DFT results

We ran r2SCAN+rVV10 on the band of the bend of OH bonded to Hf and Si (mixed with the bend of OH bonded to Hf; Hf-O stretch of OH bonded to Hf; the lower in wavenumber of 2 such; 2 modes per cell) at the reacting site before the step Hf-O-H* + SiMe3(NMe2) → Hf-O-SiMe3* + HNMe2 (earlier: HfCl4 binds at O-H and loses Cl as HCl, then H2O replaces the grafted group's Cl with OH, releasing HCl (three times)) on Q³ α-cristobalite SiO2(101) surface (4.9 SiOH nm⁻²) (cell covering 1.6 square nanometres) (remark: not checked against measurements; less sure, as it couples to atoms that were held) and found that its IR intensity per cell with the field normal to the surface is 33 km/mol.